Computed values

Calculations on Ni4AlAs3 in P-6m2 with PBEsol yield a volume of 13.7 Å³ per atom.
Calculations on Nb3TaC2As2 in No. 156 with HSE06 yield a volume of 14.1 Å³ per atom.
Calculations on HfRbCsCl4Br2 in No. 119 with HSE06 yield a volume of 34.2 Å³ per atom.
Calculations on GaAlW2S8 in No. 8 with r2SCAN+SOC yield a volume of 19.2 Å³ per atom.